AuPtRhTi(100) surface (I-4m2), 7.9-Å-thick slab
functional: r2SCAN meta-GGA
electronic density of states near the Fermi level (within about 0.2 eV): 0.656 states/eV per atom

Nb3Te4 (P63/m), Au_{Nb} defect, doped with 16.7% gold
functional: r2SCAN meta-GGA
electronic density of states near the Fermi level (within about 0.4 eV): 0.443 states/eV per atom